r2SCAN ΔSCF gives a Co substitutional on Ge in tetragonal germanium oxide (charge -1, atom: Ge with 6 O at 1.85 to 1.92 Å, 2.8 Å from the defect) (remark: such values missed their lab check) a Ge 2p XPS chemical shift relative to the defect-free host of -0.55 eV, an initial-state contribution to the Ge 2p core-level shift relative to the perfect crystal of -0.52 eV and a final-state relaxation contribution to the Ge 2p BE shift from the perfect-lattice value of -0.03 eV.
r2SCAN on HSE06 geometries gives a pair made of an O vacancy defect and a La substitutional on Hf in ordered Hf0.5Zr0.5O2 in Pc, No. 7 (polar orthorhombic phase, Hf and Zr in alternate (001) planes, charge +2, spin 1/2, on the O site with 2 Hf and 1 Zr at a mean 2.11 Å, about C1 symmetry, nucleus: La with 8 O at 2.28 to 3.24 Å, part of the defect, 4.7 Å from the atom with the most spin) (remark: the defect's images may have set the spin's place; the isotropic part lacks core polarization) an isotropic HFCC for lanthanum-139 of 42.7 MHz and a ¹³⁹La dipolar hyperfine term A_dip (A∥ = A_iso + 2A_dip) of 20.6 MHz.
ωB97M-V//r2SCAN+rVV10 gives the ligand transfer F* + AlCl(CH3)2 → Cl* + AlF(CH3)2, which hands Cl to a top Zr atom (originally bonded to 5 F and 3 O; already with 2 Cl in place of as many F) on fluorinated m-ZrO2(-111) with 18.0 F/nm² (surface unit cell of 1.33 nm²) (remark: not checked against measurements; the ligand ends on another atom; the starting surface has a lower form; the surface is metastable, as it has a lower form) a reaction energy from the most strongly bound state found to the separated products of 2.05 eV.
r2SCAN meta-GGA gives a Mo substitutional on Al in wurtzite aluminium nitride (total magnetization (μB): 3 for q = 0, 4 for q = -1, metastable minimum for q = 0) (remark: this method missed its lab check) a (0/-) CTL above the VBM of 3.80 eV and a (0/-) CTL below the CBM of 1.11 eV.
HSE06 on r2SCAN geometries gives an O vacancy with one H 2.1 Å away (charge 0; as H on metal; the missing O was bonded to 1 In, 1 Ga and 2 Zn; the metals nearest to the vacant site are Zn at 1.6 Å, Zn at 1.9 Å, In at 2.2 Å, Ga at 3.0 Å and Ga at 3.5 Å) in amorphous In-Ga-Zn oxide (In:Ga:Zn = 1:1:2) (remark: not checked against measurements; a learned potential made the glass; it may ionize in a larger cell; this form is never the stable one in HSE06) an RMS field spread σB of the whole In, Ga and H EPR hyperfine pattern about its center of gravity of 25.3 mT, a second-moment width √M2 of the full In, Ga and H ESR hyperfine envelope omitting the nucleus with the largest share of M2 of 13.0 mT and a participation ratio (PR) of the spin density as a fraction of a roughly 160-atom cell of 0.060.
HSE06 ΔSCF on r2SCAN+rVV10 geometries gives a surface O atom (bonded to Sn, and to Sn of the adsorbate; 0.1 Å above the adsorbate-free surface's top heavy atom) beside the adsorbed product of the step O-H* + O-Sn(NMe2)3* → (O)2Sn(NMe2)2* + HNMe2 (earlier: Sn(NMe2)4 binds at O-H and loses NMe2 as HNMe2) on SnO2(110) (rutile), hydroxylated, with 4.7 terminal OH/nm² and 4.7 bridging OH/nm² (coverage 0.78 × 10¹⁴ cm⁻²) (remark: its lab check passed, but had no case like this; the product may have lower forms) an EB(O 1s) (adsorbate-free surface E_vac = 0, calibrated to one experimental line) of 535.58 eV and an O 1s core-level shift with respect to the substrate line of -0.45 eV.
r2SCAN with HSE06 band edges predicts that Au at an interstitial site in magnesium aluminum oxide spinel (dopant-favourable growth limit, μ_Au − μ_Au(elemental) = 0 eV) (remark: a lower state may be missing; an unsure finite-size correction; not checked against measurements) has an E_f(q = +5, EF = E_VBM) of 0.10 eV, an E_f(q = +4, EF = E_VBM) of 0.25 eV and an E_f(q = +3, EF = E_VBM) of 1.02 eV.
r2SCAN meta-GGA gives Ru in place of Al at the coincident-lattice interface between the Al-terminated (001) face of θ-CuAl2 and the Ta-terminated (0001) face of WC-type TaN (solute coverage 1 atom per 1.08 nm², 3:15 coincidence cell, 15° rotation, TaN strained 0.1% and -3.7%) (remark: not checked against measurements; an idealized interface, with no sites tried inside the TaN; the host has moments that may be an artifact; the conductor would break within itself first; the fracture surfaces are metastable) a ΔEFS of a substitutional solute, bulk CuAl2 site to CuAl2 fracture surface (negative if bound) of -2.09 eV.
DLPNO-CCSD(T)/CBS//B3LYP-D4 plus ωB97M-V/SMD solvation predicts that the aqueous reaction HOCl + SiH(SiH3)(OSiH3)2 → HCl + SiH(OSiH3)3 (undissociated molecules at 1 mol/L in pure water, no explicit solvent) (remark: checked against only a few measurements) has a change in Gibbs energy on reaction at 25 °C of -471.4 kJ/mol.
r2SCAN meta-GGA gives RuSi (ruthenium monosilicide) in Pm-3m, No. 221 (stretched along [100] with all other stress components relaxed to a constant 8 GPa hydrostatic pressure, stress and strain in excess of their hydrostatic values) a true tensile stress σ at ε = 1% of 5.05 GPa, a true tensile stress σ at ε = 2.5% of 12.0 GPa, a true tensile stress σ at ε = 5% of 22.3 GPa, a true tensile stress σ at ε = 7.5% of 28.7 GPa and a true tensile stress σ at ε = 8.8% of 30.7 GPa.
harmonic transition-state theory on RPBE//rev-vdW-DF2 gives the reaction Rh(cod)(Cp)* → Rh(Cp)* + cod* on Rh(111) precovered with 1.3 (Cp) per nm² (1.57 nm² cell, cod: 1,5-cyclooctadiene) (remark: DFT didn't follow the whole path; may be too fast, as any rise to the separated fragments isn't counted) a log10 of the reactive sticking coefficient at 300 °C, neglecting site blocking by the layer of -26.5.
r2SCAN+rVV10 on rev-vdW-DF2 geometries predicts that an ordered monolayer of the silanetriol C7H10O3Si (O-H* + R-Si(OH)3 → O-Si(OH)2R* + H2O, R = benzyl) on hexagonal 4H-SiC(0001) with one OH per top-layer Si (coverage 4.88 molecules nm⁻², 2 per surface cell) (remark: not checked against measurements; on the hexagonally stacked one of this polytype's two terraces; the silanes aren't cross-linked) has an energy of reaction per attached molecule starting from the unfunctionalised substrate and the gas (negative if downhill) of -0.07 eV.